Computed values

When Hf₃S [Cmcm] is calculated with r2SCAN meta-GGA, the computed energy gap is 0.00 eV.
We ran HSE06 hybrid DFT on LiBaGdS₃ [C2/m] and found that its computed energy gap is 2.58 eV.